* IrSi in Pnma, Mo migration by the interstitial mechanism, axes b < a < c: r²SCAN Q_Bader(Mo), lowest-energy state 0.36 e, Mo magnetic moment in the lowest-energy configuration 0 Bohr magnetons, relaxation volume Ω_rel of the lowest-energy state 23.1 Å³, shortest Mo-Si distance in the lowest-energy state 2.32 angstrom, shortest Mo-Ir distance in the lowest-energy state 2.48 angstrom
* (101) surface of α-cristobalite SiO2 with 4.9 Q³ silanols per nm², reaction O-AlH2(NEtMe2)* + NH3 → O-AlH(NH2)(NEtMe2)* + H2 (co-reactant's ligand exchange; following O-H* + AlH3(NEtMe2) → O-AlH2(NEtMe2)* + H2; the grafted Al is bonded to one O of the surface), 1.63 nm² cell: transition-state theory on HSE06-D3(BJ)//r2SCAN+rVV10 (remark: r2SCAN+rVV10 missed its lab check on barriers; a lower path may exist) common logarithm of the rate coefficient in s⁻¹ for reaction from the adsorbed state at T = 300 °C 6.4, common logarithm of the rate coefficient in s⁻¹ for reaction from the adsorbed state at T = 400 °C 7.2